First-principles data

formula  space group  theory  electronic density of states near the Fermi level (within about 0.4 eV) [states/eV per atom]
Ca2RuPt3Si4  P-4m2  HSE06  0.299